Calculations on Mn1 Ni1 O2 (Cmmm) (in the unit cell of MgNiO$_2$) with PBEsol+DMFT yield a calculated band-gap energy of 3.46 eV.

With r2SCAN meta-GGA, we obtain for Y2BiSbTe6 (Pm) (remark: doubtful) an effective mass of electrons of 0.60 m₀.

Calculations on S5 Se1 W2 Zr1 (Cm) (at 4.5 gigapascals) with rVV10 yield a mean atomic volume of 19.1 Å³ per atom.

Calculations on NaScRuH6 (F-43m) with DFT (PBEsol) yield a ΔH$_f$ of -0.47 eV per atom.